Computed values

At the HSE06 level, ZnCs3P2H in No. 8 shows a theoretical minimum direct band gap of 2.17 eV. At the r²SCANh level, RbLiHfO3 in Cmcm shows a theoretical minimum direct band gap of 5.96 eV, a mass per unit volume of 6.02 g/cm3 and an energy above the convex hull of competing phases of 69 meV atom⁻¹. At the HSE06 level, CeSr2F8 in No. 121 shows a theoretical minimum direct band gap of 4.97 eV. According to HSE06, Bi3NaO6 in No. 12 has a theoretical minimum direct band gap of 2.54 eV. At the HSE06 level, CuCeNSe in No. 129 shows a theoretical minimum direct band gap of 1.28 eV. At the r²SCAN+rVV10 level, Fe2MgNa4As4 in No. 121 shows a theoretical minimum direct band gap of 0.58 eV. At the HSE06 level, BeLa2O4 in No. 11 shows a theoretical minimum direct band gap of 5.63 eV. According to HSE06, KLaBiScO6 in F-43m has a theoretical minimum direct band gap of 3.94 eV. At the HSE06 level, AlSi2P5 in No. 59 shows a theoretical minimum direct band gap of 0.63 eV. At the HSE06 level, USrBa2O6 in No. 14 shows a theoretical minimum direct band gap of 4.20 eV. At the HSE06 level, ZrLuNS2 in No. 14 shows a theoretical minimum direct band gap of 3.05 eV, a mass per unit volume of 6.42 g/cm3 and an energy above the convex hull of competing phases of 93 meV atom⁻¹. At the HSE06 level, Hf3N3SeCl in No. 160 shows a theoretical minimum direct band gap of 3.01 eV.